Calculated properties

Compound; System; Theory; Remark; Result
SiO2 on Si(110); Si dangling bond (backed by three Si, a centre of the Pb family) near the interface, 0.9 Å into the Si from interface 2, Fermi level at the VBM of Si, against H2 molecules; r²SCAN; "one site in one model; not checked against measurements"; "formation energy from the H-passivated site (charge +1) 1.06 eV; formation energy from the H-passivated site (charge 0) 0.99 eV; formation energy from the H-passivated site (charge -1) 1.87 eV"
C dangling bond (three Si back bonds) near the interface of SiO2 with the polar faces of 4H-SiC; 1.0 Å into the 4H-SiC from interface 2, the C face, (000-1), of 4H-SiC against SiO2, Fermi level at the VBM of 4H-SiC, against H2 molecules; r²SCAN; "one site in one model; not checked against measurements"; "formation energy from the H-passivated site (charge 0) 2.08 eV; formation energy from the H-passivated site (charge -1) 3.45 eV"